Task: estimate the GFN1-xTB (tight binding) result for brookite titania (+1.6% biaxial strain in the (010) plane).
Answer: direction-averaged hole mass m_h (harmonic mean) 3.824 m0, strain energy 3.659 meV/atom and mean in-plane stress σ_∥ (positive = tensile) 3.737 GPa
When unstrained TiO2 (anatase, I41/amd) is measured, the hole mass is 0.8 m_e.

Task: estimate the WC result for lithium tantalum niobium oxide (Li₂TaNbO₆) (R3̄, No. 148).
Answer: direction-averaged hole mass m_h (harmonic mean) 1.812 m0

Q: What does vdW-DF-cx give for ScCu3Se3 (R-3) (+3% biaxial strain in the (0001) plane, other dimensions held)?
A: The direction-averaged hole mass m_h (harmonic mean) is 0.328 m0, the strain energy is 14.40 meV/atom and the mean in-plane stress σ_∥ (positive = tensile) is 3.848 GPa.

Task: estimate the optB88-vdW result for magnesium cadmium tungsten oxide (MgCdW₂O₈) (P2, No. 3) (remark: doubtful).
Answer: direction-averaged hole mass m_h (harmonic mean) 2.342 m0

Task: estimate the r²SCAN+rVV10 result for TiGe₃O₈ (C2/m, No. 12).
Answer: direction-averaged hole mass m_h (harmonic mean) 1.436 m0

Task: estimate the r2SCAN result for strontium indium niobium oxide (Sr₂InNbO₆) (P4/mmm, No. 123) (remark: doubtful).
Answer: direction-averaged hole mass m_h (harmonic mean) 0.633 m0

Q: What does r2SCAN give for wurtz-stannite SnCdLi₂S₄ (-1.5% biaxial strain in the (010) plane)?
A: The direction-averaged hole mass m_h (harmonic mean) is 0.700 m0, the strain energy is 2.550 meV/atom and the mean in-plane stress σ_∥ (positive = tensile) is -1.082 GPa.

Q: What does r2SCAN give for ZnCdSe2 (P3m1) (+3.6% biaxial strain in the (0001) plane)?
A: The direction-averaged hole mass m_h (harmonic mean) is 0.282 m0.

Task: estimate the PW91 result for scandium indium oxide (ScIn₃O₆) (R3, No. 146) (remark: doubtful).
Answer: direction-averaged hole mass m_h (harmonic mean) 2.004 m0

Q: What does GFN1-xTB (tight binding) give for tungsten molybdenum sulfide (WMo₃S₈) (P6̄m2, No. 187) (remark: doubtful: it relaxed to a cell whose proportions differ from the given one's by over 8%)?
A: The direction-averaged hole mass m_h (harmonic mean) is 0.862 m0, the G_H is 27.14 GPa, the E_Hill is 70.08 GPa, the elastic stiffness coefficient c11 is 163.1 GPa and the elastic stiffness coefficient c12 is 41.51 GPa.

Q: What does rev-vdW-DF2 give for magnesium zinc oxide (MgZn₂O₃) (P3m1, No. 156) (remark: doubtful)?
A: The direction-averaged hole mass m_h (harmonic mean) is 0.619 m0.

Task: estimate the LDA result for intermetallic Ti₄PdPt₃Sn₄ (P4̄3m, No. 215).
Answer: direction-averaged hole mass m_h (harmonic mean) 0.782 m0